Formula	Space group	System	Functional	E_vac − EF [eV]
Co-Ga-Al compound Co6Ga5Al	Cmmm, no. 65	(010)-oriented surface, d_slab = 6.0 Å	r2SCAN	4.88
Al	-	slab model of the (10-11) surface, ~11 Å thick, outermost Al replaced by Cu	optB86b-vdW	4.45